DFT results

CH3CH(CH3)NH2 on Si-terminated CoSi2(111) by optB88-vdW//rev-vdW-DF2 (remark: the same calculation in rev-vdW-DF2 missed its lab check on binding energies) → harmonic free energy of adsorption at 10 Pa (200 °C) 0.04 eV, harmonic free energy of adsorption at 10 Pa (300 °C) 0.29 eV, harmonic free energy of adsorption at 10 Pa (400 °C) 0.54 eV
MoO2Br(ads) on Si-terminated MoSi2(112), tetragonal phase by r2SCAN+rVV10//rev-vdW-DF2 (remark: the same calculation in rev-vdW-DF2 missed its lab check on binding energies; the surface itself rearranges) → harmonic free energy of adsorption at 10 Pa (200 °C) -3.78 eV, harmonic free energy of adsorption at 10 Pa (300 °C) -3.48 eV, harmonic free energy of adsorption at 10 Pa (400 °C) -3.18 eV
SiF2 on Si-terminated NiSi2(111) by optB88-vdW//rev-vdW-DF2 (remark: the same calculation in rev-vdW-DF2 missed its lab check on binding energies) → harmonic free energy of adsorption at 10 Pa (200 °C) -0.16 eV, harmonic free energy of adsorption at 10 Pa (300 °C) 0.09 eV, harmonic free energy of adsorption at 10 Pa (400 °C) 0.34 eV
C6H6 adsorbed on the Mo/N-terminated (001) surface of β-Mo2N by r2SCAN+rVV10//rev-vdW-DF2 (remark: the same calculation in rev-vdW-DF2 missed its lab check on binding energies) → harmonic free energy of adsorption at 10 Pa (200 °C) -1.63 eV, harmonic free energy of adsorption at 10 Pa (300 °C) -1.37 eV, harmonic free energy of adsorption at 10 Pa (400 °C) -1.11 eV